{"formula": "Ba2HfOS3", "sg": "Immm", "xc": "r2SCAN meta-GGA", "barium phonon band centre [cm⁻¹]": 86, "hafnium phonon band centre [cm⁻¹]": 129, "oxygen phonon band centre [cm⁻¹]": 330, "sulfur phonon band centre [cm⁻¹]": 219}
{"formula": "Ag3GeF7", "sg": "Cm", "xc": "r2SCAN meta-GGA", "mean atomic volume [A^3/atom]": 13.9}
{"formula": "Zr2N2Se", "sg": "P63/mmc", "case": "at 600 K", "xc": "r2SCAN meta-GGA", "κ_L along a [W m-1 K-1]": 10, "LTC along the b-axis [W m-1 K-1]": 10, "lattice thermal conductivity along the c axis [W m-1 K-1]": 6.0}
{"formula": "orthorhombic perovskite NaSbO3", "xc": "r2SCAN meta-GGA", "single-axis rms displacement u_rms (Na, 0 K) [Å]": 0.061, "single-axis rms displacement u_rms (Sb, 0 K) [Å]": 0.027, "single-axis rms displacement u_rms (O, 0 K) [Å]": 0.056}